Calculated properties

PBEsol gives substitutional magnesium on the iron site (Mg(Fe)) in cubic FeIr3 (Pm-3m) (sublattice concentration 1/8) (remark: doubtful) a near-Fermi-level density of states (DOS, window half-width ≈ 0.4 eV) of 1.119 states/eV per atom, a spin polarisation near the Fermi level of 15.03 %, a M_tot per cell of 9.158 Bohr magnetons and a maximum local spin moment of 2.438 Bohr magnetons.